{"compound": "c-silicon", "system": "vanadium at an interstitial site, charge +2, spin 3/2, about Td symmetry, nucleus: Si with 4 Si at 2.35 to 2.36 Å, 5.96 Å from the atom with the most spin, mean of 12 alike", "method": "r²SCAN on HSE06 geometries", "remark": "the isotropic part lacks core polarization", "²⁹Si Fermi contact term [MHz]": -1.34, "b(²⁹Si) (A∥ = a + 2b) [MHz]": -0.20}